am-HfO2 with a surface OH concentration of 6.7 per nm², surface Hf atom (bonded to 6 O, and to N of the adsorbate; 3.2 Å below the adsorbate-free surface's top heavy atom) beside intact adsorbed SiH2(NMe2)2, surface coverage 0.84 nm⁻² / PBEsol ΔSCF on r²SCAN+rVV10 geometries (remark: its lab check passed, but had no case like this; one small patch, and a learned potential made the glass; less sure for a transition metal in a compound) / Hf 4f7/2 core-level shift with respect to the substrate line: 0.26 eV